First-principles data

We ran LAK on r2SCAN geometries on a Ga atom (bonded to 4 O; 3.46 Å from the defect) at an O vacancy holding one H (charge +1; as H on metal; the missing O was bonded to 2 In and 1 Zn; nearest metals Zn at 2.1 Å, In at 2.1 Å, In at 2.1 Å, Ga at 3.0 Å and Zn at 3.5 Å) in amorphous InGaZnO4 generated with a cooling rate of 3 K/ps (remark: such values missed their lab check; a learned potential made the glass) and found that its quadrupole coupling C_Q of ⁷¹Ga is 17.3 MHz.